Formula	Case	Theory	Remark	ΔE_ads (negative for stable adsorption) [eV]
Ti(CH3CH(CH3)O)4 adsorbed on Si-terminated C54-TiSi2(111) precovered with 7.7 Cl per nm²	1.82 nm² cell	optB88-vdW//rev-vdW-DF2	the same calculation in rev-vdW-DF2 missed its lab check on clean surfaces; the surface itself rearranges; an adsorbed state may be short-lived; may include a further rebuilding of the surface	-1.08